Computed values

| Compound | Symmetry | Method | Result |
|---|---|---|---|
| WS2, doped with 10^20.7 cm⁻³ Nb, grown at 1100 °C with anion share 0.7 | - | HSE06 defect energies with mass action | log10 of the holes per cm³ 20.70; supersaturation 0.0769 eV |
| Ba2CdCl2F4 | I4/mmm | r2SCAN+rVV10 | calculated band gap 4.26 eV |
| AcPtSi | P4/nmm | r2SCAN+rVV10 | volume 23.5 Å³ per atom |
| H–Si–Si(O)–Br dimers at +1% strain | - | PBE | strain and crowding energy 0.92 eV per dimer; ionisation energy 5.26 eV |
| CsIr₄LiSi₄ (001) surface | P4/mmm, #123 | PBE | work function 1.14 eV |
| CrO(OH) | Cmc21 | r2SCAN+U+rVV10 | largest atomic moment 2.46 μB; magnetisation 0.00 T; lead of parallel spins over the best other order -1 meV per magnetic atom |
| CuBr with 10% CuI, doped with 10^16.5 cm⁻³ Li, grown at 240 °C with anion share 1 | - | VASP (PBEsol with hybrid band edges) | log10 of the holes per cm³ 16.40; acceptor level 0.229 eV; log10 of the compensating charge per cm³ 18.98; supersaturation -0.552 eV |
| Zn point defect in the Al₁₀Ga₂₆N₃₆ host | - | VASP (PBE+U) | barrier to hole capture 0.0653 eV; luminescence energy 2.79 eV |